DFT results

formula	space group	method	median energy of optical transitions [eV]
C2N4Si	Pn-3m	DD-PBE0	9.794